Calculated properties

Formula  Space group  System  Method  Remark  Result
Ba2CdNpO6  P21/c  -  DFT (r2SCAN)  -  total magnetic moment per atom 0.00 μB per atom
Mg3Pd2Zn  P4/mmm  -  DFT (r2SCAN)  -  reflectance at a wavelength of 450 nm 73 %; reflectance at a wavelength of 550 nm 73 %; reflectance at a wavelength of 633 nm 73 %; reflectance at a wavelength of 650 nm 75 %
HfRuIr6  P4/mmm  99Ru Mössbauer spectrum  DFT (r2SCAN)  -  ruthenium isomer shift referenced to metallic ruthenium -0.19 mm/s; nuclear quadrupole coupling constant of ruthenium 0.16 mm/s; principal component of the electric field gradient at the ruthenium site 2.02 ×10²¹ V/m²; EFG asymmetry parameter η at the Ru site 0.00
ScPd4Sn  C2/m, no. 12  -  DFT (r2SCAN)  -  C44 52.6 GPa; C55 5.4 GPa; C66 57.2 GPa; C15 8.4 GPa; C25 -13.2 GPa; C35 -9.7 GPa
YCo  R-3m, no. 166  -  r²SCAN+rVV10  -  mean Bader effective charge Q_B of Y 1.12 e; mean Bader effective charge Q_B of Co -1.12 e
CdSn2O2IBr  Cm, no. 8  -  r²SCAN+rVV10  -  effective electron mass at 9° to the a direction 0.24 m0; electron effective mass m_e* along the b direction 0.39 m0; electron m* at 9° relative to the a–b plane normal 1.5 m0
Rh3PtGa2  P2/m  -  DFT (r2SCAN)  -  colour parameter L* 81; a* 0.00; b* (CIELAB color) 1; CIELAB chroma C* 1
BaPtAuAs2  P4/nmm, no. 129  -  DFT (r2SCAN)  -  ε′(633 nm) 1.4; ε″(633 nm) 10
La2ZrIr3Ge4  P-4m2, no. 115  -  DFT (r2SCAN)  -  mean Bader atomic volume of lanthanum 21.0 Å³; mean Bader atomic volume of zirconium 15.1 Å³; mean Bader atomic volume of iridium 24.0 Å³; mean Bader atomic volume of germanium 17.4 Å³
Fr2RbScI6  Fm-3m, no. 225  -  r²SCAN+rVV10  -  mean Bader effective charge Q_B of Fr 0.87 e; mean Bader effective charge Q_B of Rb 0.79 e; mean Bader effective charge Q_B of Sc 1.82 e; mean Bader effective charge Q_B of I -0.73 e
Ba3SrSn2  Ibam, no. 72  -  DFT (r2SCAN)  -  energy above the convex hull 66 meV/atom; cohesive energy 3.12 eV per atom; theoretical density 4.59 g/cm³; ΔE_f with SOC -0.716 eV per atom
LaAgInGa2  I-4m2, no. 119  -  DFT (r2SCAN)  metallic, and in good metals electrons carry most of the heat  ratio of bulk to shear moduli (K/G) 1.62; compressional wave velocity 4.29 km/s; v_t 2.50 km/s; Debye-averaged speed of sound 2.77 km/s; Debye temperature (Θ_D) 295 K; amorphous limit of the lattice thermal conductivity 0.66 W/m-K